Computed values

According to r2SCAN+U, monoclinic Fe<sub>2</sub>Na<sub>3</sub>O<sub>6</sub>Sb (C2/m) has a d<sub>NN</sub>(Sb–O) of 2.01 angstrom, a d<sub>NN</sub>(Fe–O) of 2.15 angstrom and a d<sub>NN</sub>(Na–O) of 2.34 angstrom.

At the r2SCAN meta-GGA level, orthorhombic O<sub>6</sub>Sr<sub>3</sub>V (Cmc2<sub>1</sub>) shows a d<sub>NN</sub>(V–O) of 1.71 angstrom and a d<sub>NN</sub>(Sr–O) of 2.37 angstrom.

According to r2SCAN meta-GGA, tetragonal BaMn<sub>2</sub>NdO<sub>5</sub> (P4/mmm) has a d<sub>NN</sub>(Mn–O) of 2.00 angstrom, a d<sub>NN</sub>(Nd–O) of 2.49 angstrom and a d<sub>NN</sub>(Ba–O) of 2.81 angstrom.

According to r2SCAN+rVV10, orthorhombic H<sub>6</sub>Li<sub>2</sub>N<sub>3</sub>Rb (Cmcm) has a d<sub>NN</sub>(N–H) of 1.02 angstrom, a d<sub>NN</sub>(Li–N) of 2.03 angstrom and a d<sub>NN</sub>(Rb–N) of 3.06 angstrom.